Computed values

Formula	Space group	Method	Result
monoclinic Pr5Ta2O12	C2/m, #12	r²SCAN	CBM effective mass 4.30 m₀
orthorhombic SrLaAuSi3	Fmmm, #69	r²SCAN	real part of the dielectric function at 633 nm 10; dielectric loss factor ε″ at 633 nm wavelength 17